First-principles data

r2SCAN+rVV10 gives LaCo2As3 (space group Cmcm) an E_form of -0.60 eV atom⁻¹.